Computed values

Q: What does r2SCAN give for AgCuAl2Se4 (I-42m)?
A: The lattice contribution to the thermal conductivity at 300 K, maximized over direction (Boltzmann equation, r2SCAN functional) is 2.57 W/(m K), the isotope-pure κph at T = 300 K, averaged over directions (BTE, r2SCAN) is 2.28 W/(m K), the four-phonon scattering rate of heat-carrying phonons normalized to their total rate at 300 K (Boltzmann equation, r2SCAN functional) is 23.0 %, the κ-weighted median phonon MFP (r2SCAN, BTE, 300 K) is 23.7 nm, the κL along a at 300 K (BTE, r2SCAN) is 2.57 W/(m K) and the b-axis lattice thermal conductivity at 300 K from the Boltzmann transport equation with r2SCAN is 2.57 W/(m K).

Q: What does r2SCANh give for orthorhombic LaAg2Ti2NbO9 (Fmmm)?
A: The magnetization M is 0.00 Bohr magnetons per atom.

Task: estimate the r2SCAN+D4 result for triclinic (BF3)(CF4)2(SeF4) (P1).
Answer: ρ 2.45 g/cm³ and energy above the convex hull of competing phases 20 meV per atom

Q: What does r2SCAN+rVV10 give for cubic Cs3AsS3 (P2_13)?
A: The bulk modulus K is 15 GPa.

Q: What does r2SCAN give for BaZnI4 (P21/c)?
A: The bulk modulus K is 15 GPa.

Q: What does phonons alone in PBEsol, at 300 K give for CrB2 (R-3m)?
A: The electron mean free path λ (300 K) is 9.6 nm.

Task: estimate the r2SCAN+U result for monoclinic Ca2FeOsO6 (P2_1/m).
Answer: ΔEf -2.29 eV/atom

Task: estimate the r2SCAN result for tetragonal Li6MgHf4Ir4Sn5 (I-4).
Answer: shear modulus of elasticity 64 GPa and Young's modulus 163 GPa

Task: estimate the HSE06 result for rhombohedral Ba2SrWO6 (R-3).
Answer: calculated band gap 4.50 eV

Q: What does PBEsol give for orthorhombic magnesium thioaluminate (MgAl2S4) (Imma)?
A: The bulk modulus K is 88 GPa.

Task: estimate the r2SCAN+rVV10 result for triclinic C10H17 (110) (P-1).
Answer: IP 5.00 eV

Q: What does r2SCAN give for rhombohedral Bi6TeO12 (R-3) (temperature: 900, carriers: electrons, doping: 19)?
A: The n-type power factor anisotropy at 900 K (AMSET, best-axis peak over worst-axis value at the same doping) is 1.9, the peak dimensionless figure of merit for electron carriers at 900 K with an assumed phonon thermal conductivity κph is 0.20, the electron deformation potential is 2.8 eV, the high-frequency dielectric constant ε∞ used in the AMSET calculation is 5.5, the DC dielectric constant specified in the AMSET settings is 25.9 and the ħω_po is 50 meV.

Q: What does r2SCAN give for tetragonal Be2Al3BS8 (P-4)?
A: The reflectance at a wavelength of 58.4 nm from time-dependent density functional theory is 13.9 %, the reflectance at a wavelength of 30.4 nm from time-dependent density functional theory is 0.29 %, the inverse absorption coefficient α⁻¹ at 58.4 nm from time-dependent density functional theory is 16.3 nm and the inverse absorption coefficient α⁻¹ at 30.4 nm from time-dependent density functional theory is 282.7 nm.

Task: estimate the r2SCAN+U result for monoclinic Bi2FeGaO6 (Pc).
Answer: shear modulus of elasticity 40 GPa

Task: estimate the r2SCAN result for wurtzite beryllium sulphide (temperature: 300, grain: 1000).
Answer: lattice contribution to the thermal conductivity at 300 K, maximized over direction (Boltzmann equation, r2SCAN functional) 121.07 W/(m K), isotope-pure κph at T = 300 K, averaged over directions (BTE, r2SCAN) 128.08 W/(m K), four-phonon scattering rate of heat-carrying phonons normalized to their total rate at 300 K (Boltzmann equation, r2SCAN functional) 4.5 %, κ-weighted median phonon MFP (r2SCAN, BTE, 300 K) 149.3 nm, κL along a at 300 K (BTE, r2SCAN) 121.07 W/(m K) and b-axis lattice thermal conductivity at 300 K from the Boltzmann transport equation with r2SCAN 121.07 W/(m K)

Q: What does r2SCAN give for monoclinic In16O17 (Cm) (temperature: 300)?
A: The four-phonon scattering rate of heat-carrying phonons normalized to their total rate at 300 K (Boltzmann equation, r2SCAN functional) is 35.0 % and the κ-weighted median phonon MFP (r2SCAN, BTE, 300 K) is 14.4 nm.

Q: What does r2SCAN give for orthorhombic platinum diiodide (PtI2) (Cmce)?
A: The bulk modulus K is 8 GPa.

Task: estimate the r2SCAN result for orthorhombic Y5Si2Sb2 (Cmce).
Answer: width of the spectral range with hyperbolic behavior 0.00 eV, metric chroma (C*) 7, lightness in CIE L*a*b* colour space 72, a* 1, CIELAB b* 7 and lowest principal plasma energy 1.42 eV

Task: estimate the r2SCAN result for tetragonal LiInSn2 (212) (P4/mmm).
Answer: surface energy γ 0.38 J m-2

Q: What does G0W0 with spin-orbit coupling give for ZnIn2Ga2As4Te (P1)?
A: The calculated band gap is 0.94 eV.

Task: estimate the r2SCAN result for tetragonal LiMgAs (I-4m2).
Answer: magnetization M 0.00 Bohr magnetons per atom

Q: What does HSE06 with independent particles give for LiLuTi2O6 (Pmc21) (wavelength: 589)?
A: The α at 589 nm based on the HSE06 electronic structure is 0 per μm, the electronic contribution to the relative permittivity from HSE06 bands at the independent-particle level is 4.45 and the Abbe value based on the HSE06 electronic structure is 27.8.

Q: What does r2SCAN give for Ti2InC MAX phase?
A: The shear modulus of elasticity is 106 GPa and the Young's modulus is 254 GPa.

Q: What does r2SCAN give for cubic Y6Al2N (Fm-3m)?
A: The magnetization M is 0.00 Bohr magnetons per atom.

Task: estimate the r2SCAN result for CaHf2N3 (P-3m1).
Answer: magnetization M 0.00 Bohr magnetons per atom

Q: What does r2SCAN, for the best-conducting or the mean polarisation give for triclinic Ti8Ta5N15 (P-1) (remark: above a zero of ε1 at 0.61 eV that is too damped to count)?
A: The lowest plasmon energy for the electric field along the most conductive direction or averaged over directions is 15.27 eV.

Task: estimate the PBEsol result for monoclinic ScZr3N3 (Cm).
Answer: ΔEf -1.75 eV/atom

Q: What does r2SCAN give for orthorhombic Sc5As4S (010) (Immm)?
A: The E_vac − EF is 3.74 eV.

Task: estimate the PBEsol result for Sc2Al5Si (P4/mmm).
Answer: magnetization M 0.00 Bohr magnetons per atom

Q: What does r2SCAN0 give for orthorhombic Ge3SiO8 (Cmmm)?
A: The volume per atom is 8.7 Å³/atom.

Q: What does r2SCAN give for Ca2HgAsP (Cmc21)?
A: The ρ is 5.29 g/cm³, the energy above the convex hull of competing phases is 27 meV per atom and the cohesive energy Ec is 3.18 eV/atom.

Task: estimate the r2SCAN+rVV10 result for hexagonal KBeAs (P6_3/mmc).
Answer: bulk modulus K 44 GPa